PBEsol ΔSCF on r²SCAN+rVV10 geometries gives a surface Mo atom (bonded to 10 Mo, and to 3 C of the adsorbate; 0.2 Å above the adsorbate-free surface's top heavy atom) beside intact adsorbed hexafluorobutadiene on bare Mo(110) surface (adsorbed at a surface density of 0.89 × 10¹⁴ per cm²) (remark: its lab check passed, but had no case like this; at best metastable, as a reacted form is lower) a Mo 3d5/2 core-level binding energy relative to EF (calibrated against one experimental peak) of 227.83 eV and an EB(Mo 3d5/2) − EB(substrate Mo 3d5/2) of -0.07 eV.